With HSE06 on r2SCAN+rVV10 geometries, we obtain for 2H-MoSe2 (P63/mmc) substitutionally doped with tungsten to 6.7×10²⁰ cm⁻³ (4.17% of the molybdenum sites) (layered bulk crystal, periodic neutral dopants, pristine r2SCAN+rVV10 cell, no SOC) (remark: not checked against measurements) an energy of the conduction valley at 0.25 of the way from K to H relative to the band edge in the undoped host of 0.170 eV, a change on doping in the energy of the conduction valley at 0.25 of the way from K to H relative to the band edge of 0.003 eV, an energy of the K valence-band valley below the valence-band maximum in the undoped host of 0.272 eV and a change upon doping in how far the K valence valley lies below the VBM of -0.003 eV.

Calculations on 2H-WSe2 (P63/mmc) substitutionally doped with phosphorus to 6.7×10²⁰ cm⁻³ (2.08% of the selenium sites) (layered bulk crystal, periodic neutral dopants, pristine r2SCAN+rVV10 cell, no SOC) with r2SCAN on r2SCAN+rVV10 geometries (remark: not checked against measurements) yield an energy of the conduction valley at 0.25 of the way from K to H relative to the band edge in the undoped host of 0.255 eV, a change on doping in the energy of the conduction valley at 0.25 of the way from K to H relative to the band edge of -0.025 eV, an energy of the K valence-band valley below the valence-band maximum in the undoped host of 0.225 eV and a change upon doping in how far the K valence valley lies below the VBM of 0.048 eV.